r2SCAN run on CdFeInS4 (space group P3m1, #156) finished: magnetisation with spins free to turn = 0.00 T, net moment per magnetic atom with spins free to turn = 0.00 μB
r2SCAN run on Sr2Mn5As4F2 (space group P-4m2, #115) finished: magnetisation with spins free to turn = 0.13 T, net moment per magnetic atom with spins free to turn = 0.55 μB
r²SCAN+U run on FeSc4Al3O12 (space group P-6m2, #187) finished: magnetisation with spins free to turn = 0.00 T, net moment per magnetic atom with spins free to turn = 0.00 μB